Hf5PdSn3 (P63/mcm) / r²SCAN / formation energy: -0.48 eV per atom